With r2SCAN+SOC, we obtain for DyCo2BC (I4mm) an average DOS within approximately ±0.4 eV of the Fermi level of 0.573 states/eV per atom, a maximum spin magnetic moment on a single atom of 4.607 μB and a magnitude of the largest atomic orbital magnetic moment of 0.854 μB.
Calculations on monoclinic Ge2Po2TeS (No. 6) (SL with (m, n) = (1, 1)) with OFR2 yield an average DOS within approximately ±0.4 eV of the Fermi level of 0.292 states/eV per atom.
Calculations on rhombohedral Ta4Nb2Mo3W3 (No. 166) (SL with (m, n) = (2, 2)) with DFT-r2SCAN yield an average DOS within approximately ±0.4 eV of the Fermi level of 0.647 states/eV per atom.
With rMS-RPBEl, we obtain for tetragonal FeRuSi4 (No. 123) (SL with (m, n) = (1, 1)) an average DOS within approximately ±0.4 eV of the Fermi level of 0.328 states/eV per atom.
With DFT-PBEsol, we obtain for Pt2Mg3Ag3 (R-3m) (1 + 1 superlattice) an average DOS within approximately ±0.4 eV of the Fermi level of 0.357 states/eV per atom, a G_VRH of 41.50 GPa, a VRH-averaged elastic modulus E of 111.2 GPa, a Poisson's ratio (Hill) of 0.340, a polycrystalline P-wave velocity of 4.141 km/s and a polycrystalline transverse sound velocity of 2.040 km/s.
Calculations on rhombohedral CaHfSb2 (No. 166) with vdW-DF yield an average DOS within approximately ±0.4 eV of the Fermi level of 0.236 states/eV per atom.
With SCAN+rVV10, we obtain for AgF2 (Immm) an average DOS within approximately ±0.4 eV of the Fermi level of 0.551 states/eV per atom.
Calculations on trigonal Hf2NiCu3AlGa (No. 156) (SL with (m, n) = (1, 1)) with DFT-PBEsol yield an average DOS within approximately ±0.4 eV of the Fermi level of 0.455 states/eV per atom.
Calculations on orthorhombic Hf2Zr2C3S (No. 65) (SL with (m, n) = (1, 1)) with revTPSS yield an average DOS within approximately ±0.4 eV of the Fermi level of 0.267 states/eV per atom.
With DFT-PBEsol, we obtain for HfZrCu2Sn4 (P4mm) an average DOS within approximately ±0.4 eV of the Fermi level of 0.426 states/eV per atom.
With DFT-PBEsol, we obtain for W2IrPt (Pmm2) (1 + 1 superlattice) an average DOS within approximately ±0.4 eV of the Fermi level of 0.527 states/eV per atom.
Calculations on Nb4Cr2IrRh (P4/mmm) (1 + 1 superlattice) with DFT-PBEsol yield an average DOS within approximately ±0.4 eV of the Fermi level of 0.765 states/eV per atom.